Calculated properties

SCAN predicts that defect chalcopyrite ZnGa2S4 (I-4) (+2% biaxial strain in the (001) plane, other dimensions held) has a calculated smallest direct gap of 2.667 eV.
GW (G0W0 from LDA) gives tetragonal BaTiO₃ (P4mm) (ε_biax = +1.6% in the (110) plane) a calculated smallest direct gap of 3.756 eV. In the lab, unstrained BaTiO3 (tetragonal, P4mm) shows a smallest direct gap of 3.13 eV (single crystal, 298 K, from k^2 extrapolation, optical absorption edge).